Crystal  Space group  System  Functional  Result  measured
AlCu  Pm-3m  at 6 GPa  AM05  calculated band gap 0.00 eV  AlCu (body-centered orthorhombic) at ambient pressure: band gap 0 eV (metallic, no gap)
rutile titanium dioxide  -  +1% uniaxial strain along [100]  GFN1-xTB (tight binding)  calculated smallest direct gap 1.481 eV  unstrained TiO2 (rutile, P42/mnm): smallest direct gap 3.2 eV
CuCo2Ni  R-3m  -  PBE  net moment 0.97 μB/atom  -
awaruite (Ni3Fe)  -  -  EAM (force field)  energy relative to the P2/m structure -57.98 meV/atom  -